DFT results

| compound | space group | method | result |
|---|---|---|---|
| monoclinic Sn$_{2}$NbCl$_{8}$ | C2/m | r2SCAN+rVV10 | m$_{h}$* (DOS) 3.7 m₀; effective density of states in the valence band at 300 K 1.8e+20 cm^-3; splitting between the top valence band and the next same-spin band 1.49 eV |
| AlH2P3O10·2H2O | P2/c | r2SCAN+rVV10 | m$_{h}$* (DOS) 6.1 m₀; effective density of states in the valence band at 300 K 3.8e+20 cm^-3; splitting of the top two valence bands 0.03 eV |
| monoclinic BaBi$_{2}$O$_{4}$ | C2/m | r2SCAN+rVV10 | m$_{h}$* (DOS) 4.0 m₀; effective density of states in the valence band at 300 K 2e+20 cm^-3; splitting of the top two valence bands 0.16 eV |
| monoclinic SnN$_{2}$I$_{2}$ | C2/m | r2SCAN+rVV10 | m$_{h}$* (DOS) 7.1 m₀; effective density of states in the valence band at 300 K 4.8e+20 cm^-3; splitting of the top two valence bands 1.11 eV |
| RhTeI | P21/m | r2SCAN+rVV10 | m$_{h}$* (DOS) 2.2 m₀; effective density of states in the valence band at 300 K 8.4e+19 cm^-3; splitting of the top two valence bands 0.35 eV |
| monoclinic MgWO$_{4}$ | C2/c | r2SCAN+rVV10 | m$_{h}$* (DOS) 4.9 m₀; effective density of states in the valence band at 300 K 2.7e+20 cm^-3; splitting of the top two valence bands 0.00 eV |
| monoclinic CaPbBr$_{4}$ | C2/m | r2SCAN+rVV10 | m$_{h}$* (DOS) 0.98 m₀; effective density of states in the valence band at 300 K 2.4e+19 cm^-3; splitting of the top two valence bands 0.66 eV |
| monoclinic VICl | C2/m | r2SCAN+U+rVV10 | m$_{h}$* (DOS) 10 m₀; effective density of states in the valence band at 300 K 7.9e+20 cm^-3; splitting between the top valence band and the next same-spin band 0.00 eV |
| TlTaOBr4 | C2 | r2SCAN+rVV10 | m$_{h}$* (DOS) 0.85 m₀; effective density of states in the valence band at 300 K 1.9e+19 cm^-3; splitting of the top two valence bands 0.59 eV |
| α-MoO3 | Pnma | r2SCAN+rVV10 | m$_{h}$* (DOS) 3.9 m₀; effective density of states in the valence band at 300 K 1.9e+20 cm^-3; splitting of the top two valence bands 0.00 eV |
| InHS | C2/m | r2SCAN+rVV10 | m$_{h}$* (DOS) 5.1 m₀; effective density of states in the valence band at 300 K 2.9e+20 cm^-3; splitting of the top two valence bands 0.86 eV |
| NbO2I | Pnma | r2SCAN+rVV10 | m$_{h}$* (DOS) 1.9 m₀; effective density of states in the valence band at 300 K 6.5e+19 cm^-3; splitting of the top two valence bands 0.00 eV |
| Tl3Ni2F7 | Cmmm | r2SCAN+U+rVV10 | m$_{h}$* (DOS) 1.7 m₀; effective density of states in the valence band at 300 K 5.4e+19 cm^-3; splitting between the top valence band and the next same-spin band 0.18 eV |
| monoclinic C$_{2}$H$_{3}$KS$_{3}$ | P2$_{1}$/c | r2SCAN+rVV10 | m$_{h}$* (DOS) 12 m₀; effective density of states in the valence band at 300 K 1e+21 cm^-3; splitting of the top two valence bands 0.00 eV |
| monoclinic NaMnCl$_{4}$ | C2/c | r2SCAN+U+rVV10 | m$_{h}$* (DOS) 5.6 m₀; effective density of states in the valence band at 300 K 3.3e+20 cm^-3; splitting between the top valence band and the next same-spin band 0.01 eV |
| orthorhombic InCrS$_{3}$ | Cmc2$_{1}$ | r2SCAN+rVV10 | m$_{h}$* (DOS) 1.1 m₀; effective density of states in the valence band at 300 K 2.8e+19 cm^-3; splitting between the top valence band and the next same-spin band 0.27 eV |